First-principles data

Task: estimate the PET-OMat-S (machine-learned potential) result for Ga$_{5}$P$_{4}$As (R3m).
Answer: wavenumber of the lowest-lying optical phonon at the Brillouin zone centre (negative if imaginary) 50.79 cm⁻¹